Relaxed structures from a DFT study of the reaction O-Ga(NMe2)2* + H → O-Ga(NMe2)* + HNMe2 (ligand's removal by a hydrogen atom; following O-H* + Ga(NMe2)3 → O-Ga(NMe2)2* + HNMe2; the grafted Ga is bonded to one O and one OH of the surface) on α-cristobalite SiO2(101) with 4.9 single silanols per nm²

They can include metastable forms and reference structures, such as a clean host or a free molecule. Learned potentials proposed many of the starting structures, and made any amorphous part.

A slab (C2GaH21NO64Si32, net moment 1 μB), relaxed in r2SCAN+rVV10 with the first 40 atoms held:
121
Lattice="12.8567 0 0 -2.0524 12.6918 0 0 0 25" pbc="T T F"
H 7.08 2.814 6
H 3.353 5.987 6
H -0.375 9.16 6
H 8.755 12.333 6
H 1.73 0.184 6.474
H 10.859 3.357 6.474
H 7.132 6.53 6.474
H 3.405 9.703 6.474
O 5.86 1.102 7.332
O 2.133 4.275 7.332
O 11.262 7.448 7.332
O 7.535 10.621 7.332
Si 6.589 2.542 7.355
Si 2.862 5.715 7.355
Si -0.866 8.888 7.355
Si 8.264 12.061 7.355
Si 2.254 0.295 7.843
O 9.267 0.518 7.774
Si 11.383 3.467 7.843
O 5.539 3.691 7.774
Si 7.656 6.64 7.843
O 1.812 6.864 7.774
Si 3.929 9.813 7.843
O 10.941 10.037 7.774
O 0 2.816 7.898
O 9.129 5.989 7.898
O 5.402 9.162 7.898
O 1.675 12.335 7.898
Si 5.232 0.017 8.345
O 2.383 1.84 8.29
Si 1.505 3.19 8.345
O 11.512 5.013 8.29
Si 10.634 6.363 8.345
O 7.785 8.186 8.29
Si 6.907 9.536 8.345
O 4.058 11.358 8.29
O 7.806 2.577 8.414
O 4.078 5.75 8.414
O 0.351 8.923 8.414
O 9.481 12.096 8.414
Si 9.108 1.72 8.853
O 10.406 2.678 8.864
Si 5.378 4.893 8.856
O 6.68 5.849 8.863
Si 1.65 8.065 8.853
O 2.953 9.02 8.862
Si 10.779 11.236 8.852
O -0.776 12.193 8.863
O 5.229 0.657 9.828
O 1.517 3.838 9.818
O 10.649 7.003 9.825
O 6.937 10.183 9.82
O 1.459 7.484 10.348
O 10.572 10.649 10.342
O 8.938 1.145 10.359
O 5.196 4.337 10.363
O 0.052 2.192 11.249
O 9.174 5.359 11.246
O 5.452 8.525 11.215
Si 6.251 9.931 11.248
Si 4.53 0.444 11.268
Si 0.841 3.608 11.26
Si 9.968 6.772 11.262
O 1.697 11.723 11.259
O 3.559 1.681 11.609
O -0.18 4.823 11.575
O 8.952 7.986 11.586
O 5.228 11.145 11.567
Si 9.401 1.372 11.896
Si 5.643 4.555 11.906
Si 1.915 7.725 11.885
Si 11.059 10.866 11.873
O -0.338 10.238 12.111
O 10.866 0.78 12.199
O 7.114 3.948 12.177
O 3.388 7.115 12.15
O 2.041 9.289 12.237
O -1.681 12.437 12.221
O 9.482 2.937 12.269
O 5.766 6.125 12.281
O 5.726 0.454 12.379
Si 12.431 1.135 12.391
O 1.995 3.649 12.385
Si 8.664 4.323 12.391
O 11.12 6.792 12.398
Si 4.931 7.501 12.37
O 7.392 9.961 12.393
Si 1.198 10.667 12.407
Si -0.404 5.934 12.734
Si 8.725 9.104 12.738
Si 5 12.291 12.673
O 8.327 0.572 12.825
Si 3.308 2.783 12.788
O 0.859 6.938 12.829
O 9.989 10.104 12.828
O 4.59 3.782 12.852
O 5.171 8.238 13.813
O 1.431 11.324 13.839
O -0.135 1.787 13.854
O 8.916 5 13.853
H 0.795 1.772 14.136
O -0.75 5.2 14.148
O 4.648 11.524 14.114
O 2.952 2.1 14.192
H 9.832 4.971 14.166
H 6.073 8.168 14.158
O 8.372 8.376 14.154
H 4.975 10.614 14.196
H -0.321 4.357 14.328
H 8.757 7.508 14.315
H 3.623 1.485 14.692
H 6.336 1.491 14.778
Ga 2.677 11.559 15.15
N 4.588 0.724 15.677
C 5.819 1.509 15.738
H 5.565 2.554 15.951
H 6.51 1.166 16.517
H 2.925 0.257 16.89
C 3.835 0.859 16.93
H 3.54 1.905 17.061
H 4.416 0.556 17.809

A slab (C2GaH21NO64Si32, net moment 1 μB), relaxed in r2SCAN+rVV10 with the first 40 atoms held:
121
Lattice="12.8567 0 0 -2.0524 12.6918 0 0 0 25" pbc="T T F"
H 7.08 2.814 6
H 3.353 5.987 6
H -0.375 9.16 6
H 8.755 12.333 6
H 1.73 0.184 6.474
H 10.859 3.357 6.474
H 7.132 6.53 6.474
H 3.405 9.703 6.474
O 5.86 1.102 7.332
O 2.133 4.275 7.332
O 11.262 7.448 7.332
O 7.535 10.621 7.332
Si 6.589 2.542 7.355
Si 2.862 5.715 7.355
Si -0.866 8.888 7.355
Si 8.264 12.061 7.355
Si 2.254 0.295 7.843
O 9.267 0.518 7.774
Si 11.383 3.467 7.843
O 5.539 3.691 7.774
Si 7.656 6.64 7.843
O 1.812 6.864 7.774
Si 3.929 9.813 7.843
O 10.941 10.037 7.774
O 0 2.816 7.898
O 9.129 5.989 7.898
O 5.402 9.162 7.898
O 1.675 12.335 7.898
Si 5.232 0.017 8.345
O 2.383 1.84 8.29
Si 1.505 3.19 8.345
O 11.512 5.013 8.29
Si 10.634 6.363 8.345
O 7.785 8.186 8.29
Si 6.907 9.536 8.345
O 4.058 11.358 8.29
O 7.806 2.577 8.414
O 4.078 5.75 8.414
O 0.351 8.923 8.414
O 9.481 12.096 8.414
Si 9.106 1.719 8.854
O 10.407 2.675 8.864
Si 5.378 4.892 8.853
O 6.68 5.848 8.863
Si 1.651 8.065 8.856
O 2.954 9.02 8.862
Si 10.779 11.237 8.853
O -0.776 12.193 8.863
O 5.237 0.663 9.824
O 1.521 3.829 9.825
O 10.655 7.003 9.824
O 6.931 10.184 9.82
O 10.568 10.659 10.346
O 8.919 1.148 10.357
O 5.192 4.321 10.353
O 1.471 7.492 10.356
O 9.195 5.343 11.24
O 5.462 8.52 11.223
O 1.726 11.701 11.243
Si 4.557 0.422 11.267
O 0.063 2.175 11.251
Si 0.846 3.593 11.266
Si 9.978 6.762 11.262
Si 6.255 9.931 11.255
O 3.562 1.643 11.621
O -0.169 4.807 11.593
O 8.957 7.969 11.59
O 5.23 11.138 11.586
Si 9.392 1.36 11.893
Si 5.658 4.542 11.89
Si 1.928 7.726 11.895
Si 11.064 10.86 11.877
O -0.327 10.237 12.089
O 10.86 0.754 12.154
O 7.128 3.934 12.151
O 3.399 7.114 12.165
O -1.679 12.429 12.248
O 9.496 2.924 12.275
O 5.775 6.109 12.258
O 2.044 9.287 12.263
O 5.744 0.452 12.378
Si 12.414 1.12 12.383
O 2.004 3.625 12.395
Si 8.676 4.309 12.383
O 11.133 6.786 12.395
Si 4.949 7.49 12.375
O 7.409 9.957 12.386
Si 1.206 10.672 12.405
Si -0.395 5.929 12.742
Si 8.733 9.092 12.739
Si 5.007 12.276 12.707
O 8.333 0.564 12.834
Si 3.329 2.772 12.761
O 4.603 3.766 12.838
O 0.871 6.93 12.834
O 10.005 10.083 12.83
O -0.204 1.79 13.849
O 8.91 5.001 13.842
O 5.208 8.192 13.825
O 1.41 11.353 13.829
H 6.126 8.174 14.134
O 4.67 11.521 14.139
H 0.702 1.741 14.185
O 2.969 2.097 14.195
H 9.818 4.961 14.175
O -0.741 5.207 14.161
O 8.371 8.364 14.152
H 4.811 10.559 14.185
H -0.338 4.349 14.335
H 8.739 7.487 14.306
H 3.487 1.343 14.502
H 1.312 8.964 15.096
Ga 2.646 11.518 15.193
H 2.555 7.793 15.556
C 2.105 8.761 15.816
N 3.127 9.787 15.757
H 4.651 8.651 16.613
H 4.883 10.406 16.727
H 1.656 8.658 16.814
C 4.139 9.608 16.777
H 3.727 9.589 17.795

A slab (C2GaH21NO64Si32, net moment 1 μB), relaxed in r2SCAN+rVV10 with the first 40 atoms held:
121
Lattice="12.8567 0 0 -2.0524 12.6918 0 0 0 25" pbc="T T F"
H 7.08 2.814 6
H 3.353 5.987 6
H -0.375 9.16 6
H 8.755 12.333 6
H 1.73 0.184 6.474
H 10.859 3.357 6.474
H 7.132 6.53 6.474
H 3.405 9.703 6.474
O 5.86 1.102 7.332
O 2.133 4.275 7.332
O 11.262 7.448 7.332
O 7.535 10.621 7.332
Si 6.589 2.542 7.355
Si 2.862 5.715 7.355
Si -0.866 8.888 7.355
Si 8.264 12.061 7.355
Si 2.254 0.295 7.843
O 9.267 0.518 7.774
Si 11.383 3.467 7.843
O 5.539 3.691 7.774
Si 7.656 6.64 7.843
O 1.812 6.864 7.774
Si 3.929 9.813 7.843
O 10.941 10.037 7.774
O 0 2.816 7.898
O 9.129 5.989 7.898
O 5.402 9.162 7.898
O 1.675 12.335 7.898
Si 5.232 0.017 8.345
O 2.383 1.84 8.29
Si 1.505 3.19 8.345
O 11.512 5.013 8.29
Si 10.634 6.363 8.345
O 7.785 8.186 8.29
Si 6.907 9.536 8.345
O 4.058 11.358 8.29
O 7.806 2.577 8.414
O 4.078 5.75 8.414
O 0.351 8.923 8.414
O 9.481 12.096 8.414
Si 9.106 1.719 8.854
O 10.407 2.675 8.865
Si 5.378 4.893 8.852
O 6.68 5.848 8.863
Si 1.651 8.065 8.855
O 2.954 9.02 8.862
Si 10.779 11.237 8.853
O -0.776 12.193 8.863
O 5.234 0.664 9.824
O 1.522 3.829 9.825
O 10.655 7.003 9.824
O 6.934 10.184 9.82
O 10.568 10.657 10.344
O 8.92 1.148 10.358
O 5.193 4.326 10.355
O 1.469 7.49 10.354
O 9.202 5.339 11.24
O 5.466 8.517 11.219
O 1.729 11.7 11.246
Si 4.558 0.421 11.268
O 0.065 2.173 11.251
Si 0.847 3.592 11.265
Si 9.981 6.76 11.263
Si 6.258 9.928 11.253
O 3.563 1.641 11.628
O -0.169 4.804 11.593
O 8.957 7.964 11.593
O 5.231 11.134 11.583
Si 9.395 1.356 11.894
Si 5.661 4.544 11.89
Si 1.929 7.723 11.893
Si 11.066 10.857 11.875
O 7.131 3.935 12.149
O -0.326 10.233 12.085
O 10.863 0.752 12.154
O 3.401 7.11 12.158
O -1.676 12.425 12.247
O 9.495 2.919 12.28
O 5.778 6.11 12.266
O 2.047 9.284 12.261
O 5.748 0.453 12.376
Si 12.418 1.116 12.383
O 2.005 3.623 12.395
Si 8.679 4.307 12.384
O 11.137 6.786 12.395
Si 4.949 7.49 12.372
O 7.411 9.954 12.386
Si 1.207 10.667 12.405
Si -0.392 5.927 12.742
Si 8.734 9.09 12.739
Si 5.009 12.273 12.703
O 8.337 0.556 12.835
Si 3.331 2.775 12.764
O 4.607 3.767 12.839
O 0.875 6.926 12.834
O 10.007 10.08 12.829
O -0.198 1.785 13.849
O 8.912 5 13.842
O 5.201 8.202 13.82
O 1.408 11.342 13.831
H 6.116 8.179 14.137
O 4.662 11.512 14.131
H 0.707 1.733 14.186
O 2.967 2.113 14.204
H 9.818 4.959 14.178
O -0.739 5.205 14.161
O 8.374 8.364 14.154
H 4.811 10.551 14.176
H -0.334 4.349 14.336
H 8.74 7.486 14.308
H 3.524 1.407 14.555
H 1.283 9.002 15.15
Ga 2.652 11.536 15.182
H 2.51 7.824 15.631
N 3.112 9.813 15.785
C 2.076 8.804 15.872
H 4.629 8.676 16.654
H 4.882 10.43 16.731
C 4.129 9.642 16.801
H 1.63 8.73 16.873
H 3.724 9.647 17.823

A slab (C2GaH21NO64Si32, net moment 1 μB), relaxed in r2SCAN+rVV10 with the first 40 atoms held:
121
Lattice="12.8567 0 0 -2.0524 12.6918 0 0 0 25" pbc="T T F"
H 7.08 2.814 6
H 3.353 5.987 6
H -0.375 9.16 6
H 8.755 12.333 6
H 1.73 0.184 6.474
H 10.859 3.357 6.474
H 7.132 6.53 6.474
H 3.405 9.703 6.474
O 5.86 1.102 7.332
O 2.133 4.275 7.332
O 11.262 7.448 7.332
O 7.535 10.621 7.332
Si 6.589 2.542 7.355
Si 2.862 5.715 7.355
Si -0.866 8.888 7.355
Si 8.264 12.061 7.355
Si 2.254 0.294 7.843
O 9.266 0.518 7.774
Si 11.383 3.467 7.843
O 5.539 3.691 7.774
Si 7.656 6.64 7.843
O 1.812 6.864 7.774
Si 3.929 9.813 7.843
O 10.942 10.037 7.774
O 0 2.816 7.898
O 9.129 5.989 7.898
O 5.402 9.162 7.898
O 1.675 12.335 7.898
Si 5.232 0.017 8.345
O 2.383 1.84 8.29
Si 1.505 3.19 8.345
O 11.512 5.013 8.29
Si 10.634 6.363 8.345
O 7.785 8.186 8.29
Si 6.907 9.536 8.345
O 4.058 11.358 8.29
O 7.806 2.577 8.414
O 4.078 5.75 8.414
O 0.351 8.923 8.414
O 9.48 12.096 8.414
Si 1.645 8.064 8.849
Si 9.108 1.72 8.854
O 10.407 2.677 8.864
Si 5.377 4.894 8.857
O 6.68 5.848 8.864
O 2.955 9.013 8.865
Si 10.781 11.237 8.852
O -0.775 12.195 8.862
O 5.242 0.652 9.83
O 1.535 3.841 9.816
O 10.652 7.006 9.823
O 6.947 10.149 9.838
O 1.4 7.477 10.331
O 10.588 10.656 10.343
O 8.94 1.155 10.364
O 5.188 4.353 10.369
O 0.085 2.164 11.22
O 9.195 5.347 11.237
Si 4.564 0.406 11.274
Si 0.866 3.584 11.255
Si 9.988 6.762 11.267
O 5.475 8.512 11.282
Si 6.303 9.903 11.289
O 1.768 11.666 11.255
O 3.568 1.619 11.63
O -0.168 4.781 11.583
O 8.973 7.967 11.614
O 5.287 11.127 11.603
Si 9.424 1.376 11.897
Si 5.644 4.536 11.914
Si 1.903 7.671 11.854
Si 11.095 10.867 11.869
O 3.373 7.013 12.008
O 7.125 3.941 12.147
O -0.301 10.229 12.086
O 10.891 0.778 12.174
O 2.063 9.224 12.244
O -1.641 12.436 12.229
O 9.5 2.939 12.285
O 5.763 0.434 12.381
Si 12.456 1.126 12.374
O 2.02 3.61 12.381
Si 8.67 4.321 12.381
O 5.74 6.095 12.355
O 11.149 6.763 12.391
Si 4.88 7.461 12.357
O 7.441 9.916 12.433
Si 1.242 10.619 12.399
Si -0.393 5.891 12.741
Si 5.043 12.286 12.688
O 8.361 0.576 12.838
Si 3.324 2.736 12.793
O 0.881 6.885 12.835
Si 8.795 9.081 12.785
O 10.029 10.121 12.827
O 4.612 3.728 12.853
O -0.128 1.806 13.83
O 8.875 5.018 13.843
O 4.995 8.251 13.787
O 1.477 11.273 13.832
H 0.795 1.774 14.134
O 4.694 11.539 14.141
O 2.967 2.071 14.207
H 9.785 5.04 14.17
O -0.735 5.153 14.153
H 8.543 7.419 14.248
O 8.654 8.375 14.232
H -0.386 4.263 14.279
H 5.077 10.655 14.253
H 4.787 7.763 14.587
H 3.63 1.444 14.693
H 6.368 1.448 14.888
Ga 2.72 11.509 15.145
N 4.586 0.659 15.696
C 5.802 1.459 15.819
H 5.525 2.5 16.021
H 6.457 1.124 16.633
H 2.881 0.151 16.828
C 3.779 0.766 16.916
H 3.461 1.806 17.048
H 4.325 0.46 17.817
